When Ru on In's site in zinc-blende InP (F-43m) is calculated with DD-RSH-CAM, the minimum Ru–P interatomic distance in charge state +1 is 2.29 Å, the Δr(Ru) from the lattice site, q = +1 is 0.06 Å, the minimum Ru–P interatomic distance in charge state 0 is 2.30 Å, the Δr(Ru) from the lattice site, q = 0 is 0.04 Å, the minimum Ru–P interatomic distance in charge state -1 is 2.30 Å and the Δr(Ru) from the lattice site, q = -1 is 0.01 Å.